With r2SCAN+rVV10, we obtain for a freestanding ZrO$_{2}$ membrane with (100) faces and 6 cation layers, derived from the monoclinic P21/c polymorph (2 × (O → NH) per face per cell, cell area 28 Å²) (remark: not checked against measurements) an average cation Bader charge in cation layer 1 from the surface (averaged over both surfaces) of 2.52 e, an average cation Bader charge in cation layer 2 from the surface (averaged over both surfaces) of 2.62 e and an average cation Bader charge in cation layer 3 from the surface (averaged over both surfaces) of 2.67 e.